TiZrSb2 (P2_1, #4); r2SCAN; worst-axis resistivity scaling figure of merit ρ_0 × λ: 19.2 ×10⁻¹⁶ Ω m²
GaY3Si (Cmmm, #65); r2SCAN; worst-axis resistivity scaling figure of merit ρ_0 × λ: 75.2 ×10⁻¹⁶ Ω m²
Ga4Ir2ZrSc (Amm2, #38); r2SCAN; worst-axis resistivity scaling figure of merit ρ_0 × λ: 24.5 ×10⁻¹⁶ Ω m²
BiPt2Te (P-3m1, #164); r2SCAN+rVV10; worst-axis resistivity scaling figure of merit ρ_0 × λ: 30.5 ×10⁻¹⁶ Ω m²
Ga3InZn4La2 (P-4m2, #115); r2SCAN; worst-axis resistivity scaling figure of merit ρ_0 × λ: 28.3 ×10⁻¹⁶ Ω m²
RhFe6Si (P4/mmm, #123); r2SCAN; worst-axis resistivity scaling figure of merit ρ_0 × λ: 10.9 ×10⁻¹⁶ Ω m²; degree of spin polarization of the current: 70 %
Zn2AuMgY4 (R-3m, #166); r2SCAN; worst-axis resistivity scaling figure of merit ρ_0 × λ: 18.9 ×10⁻¹⁶ Ω m²
InAg5Y6 (Cmmm, #65); r2SCAN; worst-axis resistivity scaling figure of merit ρ_0 × λ: 22.9 ×10⁻¹⁶ Ω m²
GaZnSc4O (Cmcm, #63); r2SCAN; worst-axis resistivity scaling figure of merit ρ_0 × λ: 41.0 ×10⁻¹⁶ Ω m²
Nb12RuIn3 (Pmmm); r2SCAN; worst-axis resistivity scaling figure of merit ρ_0 × λ: 20.9 ×10⁻¹⁶ Ω m²
GaZr4Ge (I422, #97); r2SCAN; worst-axis resistivity scaling figure of merit ρ_0 × λ: 16.3 ×10⁻¹⁶ Ω m²
Hf2NbTe2 (I4/mmm); r2SCAN+rVV10; worst-axis resistivity scaling figure of merit ρ_0 × λ: 57.6 ×10⁻¹⁶ Ω m²